First-principles data

Formula, Symmetry, Method, Remark, ΔH_mix relative to InGa4N5 (Cm) and InB4N5 (Cm) [meV/atom], Direction-averaged hole mass mh (harmonic mean) [m0]
In2Ga7BN10, P1, DFT-PBEsol, doubtful: it relaxed to a cell whose proportions differ from the given one's by over 8%, 46.12, 0.366